DFT results

- a-SiO<sub>2</sub> after densification, reaction Si-O + HF → Si-F + H-O of one molecule with one Si-O bond, site selected as typical, Si–O distance 1.62 Å, first shell of 4 O for the attacked Si and 2 Si for the leaving O, Si–O–Si = 139°: r2SCAN on r2SCAN+rVV10 geometries (remark: barely checked against measurements; the glass is a bond-switching model; probably about 0.2 eV too low, to judge by coupled cluster on molecules; the attacked bond doesn't fully break) transition-state energy (relative to the free gas and the empty glass) 1.21 eV, activation barrier (from the molecule's lowest state beside the bond) 1.12 eV
- amorphous Si3N4 with 4.3 NH2 and 4.3 NH per nm², reaction N-H* + Ru(EtCp)2 → N-Ru(EtCp)* + EtCpH (Ru(EtCp)2 = bis(ethylcyclopentadienyl)ruthenium) at a full inhibitor layer of trichloro(propyl)silane (bound by Si(nPr)Cl3 + H* → SiC3H7Cl2* + HCl; 2.6 per nm²), less one molecule per cell,, 1.16 nm² cell: optB88-vdW//r2SCAN+rVV10 (remark: not checked against measurements; its edge-sharing tetrahedra may be unusually reactive; one patch of a glass that a learned potential made; the slab has a lower form) transition-state energy (relative to the separated reactants) 2.63 eV, activation barrier (from the adsorbed state) 3.62 eV, shift of the transition-state energy by the inhibitor (inhibited less uninhibited surface, each at its best site) 1.33 eV, reaction energy (from the separated reactants to the adsorbed products) 1.76 eV, reaction energy (from the separated reactants to the separated products) 2.02 eV
- amorphous silicon oxycarbide with 9% C and no H (modelled as Si42C10O64), reaction Si-O + H2O → Si-OH + H-O of one molecule with one Si-O bond, at one 1.63 Å bond picked as typical, with the attacked Si bonded to 4 O, and the leaving O to 2 Si at an angle of 134° to the bond: rev-vdW-DF2 on r2SCAN+rVV10 geometries (remark: barely checked against measurements; the glass is a bond-switching model; probably about 0.2 eV too low, to judge by coupled cluster on molecules; the attacked bond doesn't fully break) transition-state energy (relative to the free gas and the empty glass) 1.29 eV, activation barrier (from the molecule's lowest state beside the bond) 1.32 eV
- bare (110) face of molybdenum, reaction Mo(NtBu)2(NMe2)2 → Mo(NtBu)2(NMe2)* + NMe2* (Mo(NtBu)2(NMe2)2 = bis(tert-butylimido)bis(dimethylamido)molybdenum) at a full inhibitor layer of acetylacetone (enol) (bound by Hacac → C5H7O2* + ½ H2; 3.3 per nm²), supercell area of 1.54 nm²: optB88-vdW//r2SCAN+rVV10 (remark: not checked against measurements; from a constrained structure, not a true saddle) transition-state energy (relative to the separated reactants) 4.75 eV, activation barrier (from the adsorbed state) 5.74 eV, shift of the transition-state energy by the inhibitor (inhibited less uninhibited surface, each at its best site) 8.78 eV
- a-Al<sub>2</sub>O<sub>3</sub> (7.2 OH/nm²), reaction O-[C4H12NSi]* + MoOCl4 → O-MoCl4(O[C4H12NSi])* at a full inhibitor layer of bis(dimethylamino)dimethylsilane (bound by SiMe2(NMe2)2 + H* → SiC4H12N* + C2H7N; 1.8 per nm²), supercell area of 1.11 nm²: rev-vdW-DF2//r2SCAN+rVV10 (remark: not checked against measurements; from a constrained structure, not a true saddle; one patch of a glass that a learned potential made; the slab has a lower form) transition-state energy (relative to the separated reactants) 0.79 eV, activation barrier (from the adsorbed state) 1.46 eV
- bare (110) face of tungsten, reaction MoO2Cl2 → MoO2Cl* + Cl* at a full inhibitor layer of aniline (bound by aniline → C6H6N* + ½ H2; 2.0 per nm²), less one molecule per cell,, supercell area of 1.48 nm²: optB88-vdW//r2SCAN+rVV10 (remark: not checked against measurements; an unconfirmed saddle) transition-state energy (relative to the separated reactants) -4.87 eV
- bare (0001) face of ruthenium, reaction MoCl5 → MoCl5* (between the inhibitors) at a full inhibitor layer of butanal (bound by butanal → C4H7O* + ½ H2; 3.8 per nm²), supercell area of 1.57 nm²: r2SCAN+rVV10 (remark: not checked against measurements; the top may be a constrained point on the way into the layer) transition-state energy (relative to the separated reactants) -1.43 eV
- Si<sub>52</sub>N<sub>56</sub>H<sub>16</sub> supercell representing Si-rich amorphous SiN:H with 13 at% H, reaction Si-N + H2 → Si-H + H-N of one molecule with one Si-N bond, single typical site: bond length 1.71 Å, Si under attack with 4 N neighbors, departing N with 3 Si neighbors and angles to the bond of 105° and 117°: r2SCAN on r2SCAN+rVV10 geometries (remark: barely checked against measurements; the glass is a bond-switching model; other bonds change too; probably about 0.2 eV too low, to judge by coupled cluster on molecules; the attacked bond doesn't fully break) transition-state energy (relative to the free gas and the empty glass) 2.40 eV, activation barrier (from the molecule's lowest state beside the bond) 2.36 eV
- bare TiN(100), reaction [C6H13S]* + Ru(EtCp)2 → EtCp* + [C6H13S]Ru(EtCp) (Ru(EtCp)2 = bis(ethylcyclopentadienyl)ruthenium) at a full inhibitor layer of hexanethiol (bound by HexSH → C6H13S* + ½ H2; 5.6 per nm²), 1.78 nm² cell: optB88-vdW//r2SCAN+rVV10 (remark: not checked against measurements; a surface atom is drawn up, over an unknown barrier; from a constrained structure, not a true saddle; its electronic state is in doubt) transition-state energy (relative to the separated reactants) 10.11 eV, activation barrier (from the adsorbed state) 10.77 eV
- a-SiOₓ (x = 1.5, Si<sub>44</sub>O<sub>66</sub> model), reaction Si-O + H2O → Si-OH + H-O of one molecule with one Si-O bond, site selected as typical, Si–O distance 1.64 Å, first shell of 4 O for the attacked Si and 2 Si for the leaving O, Si–O–Si = 124°: rev-vdW-DF2 on r2SCAN+rVV10 geometries (remark: barely checked against measurements; the glass is a bond-switching model; probably about 0.2 eV too low, to judge by coupled cluster on molecules; the highest of 2 saddles; a higher saddle may lie on the way) transition-state energy (relative to the free gas and the empty glass) 1.52 eV, activation barrier (from the molecule's lowest state beside the bond) 2.11 eV
- Si(100)-(2×1):Cl with one Cl on each dimer atom, etch step (*Si)SiCl3 + Cl(g) → *Si• + SiCl4(g) (Cl• breaking the last Si-Si back bond; once the site has reacted with 2 Cl2), cell area 1.18 nm²: HSE06-D3(BJ)//r2SCAN+rVV10 with a CCSD(T) cluster correction (remark: this method missed its lab check on barriers; includes the strain of a crowded layer; semilocal DFT tends to lower or remove radicals' barriers; without the halogen atom's spin-orbit coupling) transition-state energy (relative to the separated reactants) 0.48 eV
- bare Cu(111), reaction Hf(NMe2)4 → C8H23HfN4* + H* (by C-H scission; Hf(NMe2)4 = tetrakis(dimethylamido)hafnium) at a full inhibitor layer of acetic acid (bound by AcOH → C2H3O2* + ½ H2; 6.7 per nm²), less one molecule per cell,, 1.48 nm² cell: r2SCAN+rVV10 (remark: not checked against measurements) transition-state energy (relative to the separated reactants) 0.23 eV, activation barrier (from the adsorbed state) 1.12 eV
- amorphous hydrogenated silicon carbide (a-SiC:H) containing 42 at.% hydrogen (Si<sub>40</sub>C<sub>44</sub>H<sub>60</sub> model), reaction Si-CH3 + NH3 → Si-NH2 + CH4 of one molecule with one Si-CH3 bond, lowest among the bonds of this kind examined: r2SCAN+rVV10 (remark: barely checked against measurements; the glass is a bond-switching model; probably about 0.2 eV too low, to judge by coupled cluster on molecules) transition-state energy (relative to the free gas and the empty glass) 1.78 eV
- non-crystalline HfO<sub>2</sub>, reaction Hf-O + H2 → Hf-H + H-O of one molecule with one Hf-O bond, lowest among the bonds of this kind examined: rev-vdW-DF2 on r2SCAN+rVV10 geometries (remark: barely checked against measurements; a learned potential made the glass; probably about 0.2 eV too low, to judge by coupled cluster on molecules; the search is unsure in glasses with a metal; the attacked bond doesn't fully break; a higher saddle may lie on the way) transition-state energy (relative to the free gas and the empty glass) 0.70 eV
- hydroxylated (-111) surface of monoclinic ZrO<sub>2</sub>, with 4.5 bridging OH groups per nm², reaction MoCl5 → MoCl4* + Cl* at a full inhibitor layer of acetic acid (bound by AcOH + OH* → C2H3O2* + H2O; 4.5 per nm²), less one molecule per cell,, supercell area of 1.33 nm²: HSE06-D3(BJ)//r2SCAN+rVV10 (remark: not checked against measurements; a higher saddle may lie on the way; an unconfirmed saddle) transition-state energy (relative to the separated reactants) -0.51 eV, activation barrier (from the adsorbed state) 0.69 eV, shift of the transition-state energy by the inhibitor (inhibited less uninhibited surface, each at its best site) 2.91 eV
- bare (0001) face of cobalt, reaction CoCp2 → Co(C5H5)* + C5H5* (CoCp2 = bis(cyclopentadienyl)cobalt) at a full inhibitor layer of aniline (bound by aniline → C6H6N* + ½ H2; 2.0 per nm²), supercell area of 1.47 nm²: rev-vdW-DF2//r2SCAN+rVV10 (remark: not checked against measurements; a surface atom is drawn up, over an unknown barrier; from a constrained structure, not a true saddle; the true top may be higher) transition-state energy (relative to the separated reactants) 2.24 eV, shift of the transition-state energy by the inhibitor (inhibited less uninhibited surface, each at its best site) 3.10 eV